{"compound": "Ni15O24Ti4", "space_group": "No. 164", "method": "r²SCAN+U", "shear modulus [GPa]": 81.0, "Young's modulus [GPa]": 213, "Poisson ratio": 0.32, "density [g/cm³]": 5.57, "hydrostatic bulk modulus [GPa]": 194, "universal anisotropy index": 0.01}
{"compound": "LaAl3Ge2", "space_group": "P63/mmc", "method": "DFT (r2SCAN)", "shear modulus [GPa]": 33.1, "Young's modulus [GPa]": 86.3, "Poisson ratio": 0.30, "density [g/cm³]": 5.04, "hydrostatic bulk modulus [GPa]": 73.6, "universal anisotropy index": 1.5}
{"compound": "angelellite (As2Fe4O11)", "space_group": "No. 2", "measured": "density 4.95 g/cm³ (angelellite, measured specific gravity, natural mineral with some Sb)", "method": "r²SCAN+U", "shear modulus [GPa]": 65.8, "Young's modulus [GPa]": 169, "Poisson ratio": 0.29, "density [g/cm³]": 4.77, "hydrostatic bulk modulus [GPa]": 128, "universal anisotropy index": 0.33}
{"compound": "IrPd3Zr4", "space_group": "No. 6", "method": "DFT (r2SCAN)", "shear modulus [GPa]": 37.1, "Young's modulus [GPa]": 103, "Poisson ratio": 0.39, "density [g/cm³]": 9.64, "hydrostatic bulk modulus [GPa]": 147, "universal anisotropy index": 1.2}
{"compound": "CuKNaO7P2", "space_group": "No. 14", "method": "DFT (r2SCAN)", "shear modulus [GPa]": 22.5, "Young's modulus [GPa]": 57.4, "Poisson ratio": 0.28, "density [g/cm³]": 3.02, "hydrostatic bulk modulus [GPa]": 37.2, "universal anisotropy index": 1.2}
{"compound": "La5SbSe4", "space_group": "No. 71", "method": "r²SCAN+rVV10", "shear modulus [GPa]": 36.1, "Young's modulus [GPa]": 92.5, "Poisson ratio": 0.28, "density [g/cm³]": 6.38, "hydrostatic bulk modulus [GPa]": 70.9, "universal anisotropy index": 2.6}
{"compound": "Ca3Rh", "space_group": "No. 176", "method": "DFT (r2SCAN)", "shear modulus [GPa]": 13.6, "Young's modulus [GPa]": 34.9, "Poisson ratio": 0.28, "density [g/cm³]": 3.08, "hydrostatic bulk modulus [GPa]": 24.6, "universal anisotropy index": 2.1}
{"compound": "AsCdPSn", "space_group": "No. 160", "method": "r²SCAN+rVV10", "shear modulus [GPa]": 23.2, "Young's modulus [GPa]": 61.4, "Poisson ratio": 0.32, "density [g/cm³]": 5.23, "hydrostatic bulk modulus [GPa]": 57.3, "universal anisotropy index": 0.81}
{"compound": "AgC6F5", "space_group": "No. 63", "method": "r²SCAN+rVV10", "shear modulus [GPa]": 8.3, "Young's modulus [GPa]": 21.8, "Poisson ratio": 0.32, "density [g/cm³]": 3.03, "hydrostatic bulk modulus [GPa]": 20.2, "universal anisotropy index": 1.5}
{"compound": "AsAu2Ba2P", "space_group": "No. 187", "method": "r²SCAN+rVV10", "shear modulus [GPa]": 37.0, "Young's modulus [GPa]": 93.0, "Poisson ratio": 0.26, "density [g/cm³]": 8.17, "hydrostatic bulk modulus [GPa]": 62.1, "universal anisotropy index": 0.17}
{"compound": "O5V2", "space_group": "No. 12", "measured": "O5V2 (Pmmn): density 3.357 g/cm³, bulk modulus 50 GPa", "method": "DFT (r2SCAN)", "shear modulus [GPa]": 34.6, "Young's modulus [GPa]": 87.9, "Poisson ratio": 0.27, "density [g/cm³]": 3.38, "hydrostatic bulk modulus [GPa]": 32.4, "universal anisotropy index": 4.5}
{"compound": "MgRhPdSn", "space_group": "F-43m", "method": "DFT (r2SCAN)", "shear modulus [GPa]": 29.7, "Young's modulus [GPa]": 83.4, "Poisson ratio": 0.40, "density [g/cm³]": 9.08, "hydrostatic bulk modulus [GPa]": 145, "universal anisotropy index": 20}